DFT results

| compound | system | functional | remark | closest Mo(ads)–B(surf) contact [Å] | minimum Mo-Mo bond length between adsorbate and surface [Å] | closest N(ads)–B(surf) contact [Å] | r_max(C–C), adsorbate-internal bonds [Å] | longest Mo-N bond length in the adsorbate [Å] | longest C-N bond length in the adsorbate [Å] |
|---|---|---|---|---|---|---|---|---|---|
| Mo((CH3)3CN)2(N(CH3)2)2 adsorbed on Mo(321) precovered with 16.2 B per nm² | surface cell area 1.67 nm² | rev-vdW-DF2 | an adsorbed state may be short-lived | 2.35 | 3.43 | 1.44 | 1.54 | 2.39 | 1.50 |